First-principles data

Crystal & Space group & Theory & Result \\
\hline
LaSc(AsO4)2 & P-3m1 & DFT (r2SCAN) & electron density-of-states effective mass 1.8 m0; CB effective density of states at 300 K 5.8e+19 per cm³; energy difference between the first and second conduction bands 0.40 eV; hole effective mass mh* 6.0 m0; mdh* 9.3 m0; effective density of states in the valence band at 300 K 7.2e+20 per cm³ \\
Ca3VN3 & Cmcm & DFT (r2SCAN) & electron density-of-states effective mass 1.7 m0; CB effective density of states at 300 K 5.6e+19 per cm³; energy difference between the first and second conduction bands 0.11 eV; hole effective mass mh* 1.4 m0; mdh* 10 m0; effective density of states in the valence band at 300 K 8.1e+20 per cm³ \\
Ag2Cr3TaS8 & Pmna & DFT (r2SCAN) & electron density-of-states effective mass 0.70 m0; CB effective density of states at 300 K 1.5e+19 per cm³; spacing of the two lowest conduction bands in the spin channel of the CBM 0.04 eV; hole effective mass mh* 0.65 m0; mdh* 0.90 m0; effective density of states in the valence band at 300 K 2.2e+19 per cm³ \\
MgZnSe2 & Pmc21 & r²SCAN+rVV10 & electron density-of-states effective mass 0.18 m0; CB effective density of states at 300 K 1.9e+18 per cm³; energy difference between the first and second conduction bands 0.91 eV; hole effective mass mh* 1.4 m0; mdh* 2.0 m0; effective density of states in the valence band at 300 K 7.3e+19 per cm³ \\
NaGaH3 & P21/c & DFT (r2SCAN) & electron density-of-states effective mass 1.9 m0; CB effective density of states at 300 K 6.5e+19 per cm³; energy difference between the first and second conduction bands 0.00 eV; hole effective mass mh* 1.2 m0; mdh* 2.0 m0; effective density of states in the valence band at 300 K 6.9e+19 per cm³ \\
AgZr2F11 & Ibam & DFT (r2SCAN) & electron density-of-states effective mass 8.9 m0; CB effective density of states at 300 K 6.6e+20 per cm³; energy difference between the first and second conduction bands 0.18 eV; hole effective mass mh* 31 m0; mdh* 16 m0; effective density of states in the valence band at 300 K 1.6e+21 per cm³ \\
CsK2LaCl6 & R3 & r²SCAN+rVV10 & electron density-of-states effective mass 40 m0; CB effective density of states at 300 K 6.4e+21 per cm³; energy difference between the first and second conduction bands 0.05 eV; hole effective mass mh* 20 m0; mdh* 21 m0; effective density of states in the valence band at 300 K 2.4e+21 per cm³ \\
EuBi2O4Cl & P4/mmm & DFT (r2SCAN) & electron density-of-states effective mass 12 m0; CB effective density of states at 300 K 1e+21 per cm³; spacing of the two lowest conduction bands in the spin channel of the CBM 0.71 eV; hole effective mass mh* 6.7 m0; mdh* 7.0 m0; effective density of states in the valence band at 300 K 4.7e+20 per cm³ \\
Rb3Sc2CrS6 & C2/m & DFT (r2SCAN) & electron density-of-states effective mass 2.8 m0; CB effective density of states at 300 K 1.2e+20 per cm³; spacing of the two lowest conduction bands in the spin channel of the CBM 0.01 eV; energy distance to the bottom of the conduction band of opposite spin 0.10 eV; hole effective mass mh* 1.4 m0; mdh* 1.9 m0 \\
Cs2Y2NpSe6 & C2/m & r²SCAN+rVV10 & electron density-of-states effective mass 7.5 m0; CB effective density of states at 300 K 5.1e+20 per cm³; spacing of the two lowest conduction bands in the spin channel of the CBM 0.00 eV; hole effective mass mh* 5.6 m0; mdh* 7.9 m0; effective density of states in the valence band at 300 K 5.6e+20 per cm³ \\
C7H14N4O3 & P-1 & r²SCAN+rVV10 & electron density-of-states effective mass 3.4 m0; CB effective density of states at 300 K 1.6e+20 per cm³; energy difference between the first and second conduction bands 0.26 eV; hole effective mass mh* 9.2 m0; mdh* 10 m0; effective density of states in the valence band at 300 K 8.4e+20 per cm³ \\
Ac2CuOsO8 & P-1 & DFT (r2SCAN) & electron density-of-states effective mass 5.9 m0; CB effective density of states at 300 K 3.6e+20 per cm³; spacing of the two lowest conduction bands in the spin channel of the CBM 0.05 eV; hole effective mass mh* 1.7 m0; mdh* 2.2 m0; effective density of states in the valence band at 300 K 8.4e+19 per cm³ \\